Computed values

Q: What does LAK on r2SCAN geometries give for an O atom (bonded to 3 Ga; 3.78 Å from the defect) at interstitial H (charge +1; as a hydroxyl; nearest metals Ga at 2.4 Å, Ga at 2.4 Å, Ga at 2.7 Å, Ga at 2.8 Å and Ga at 3.0 Å) in amorphous indium-gallium oxide (1:2 In:Ga) (remark: such values missed their lab check; a learned potential made the glass; includes a lasting rearrangement of the glass)?
A: The C_Q(¹⁷O) is 5.24 MHz.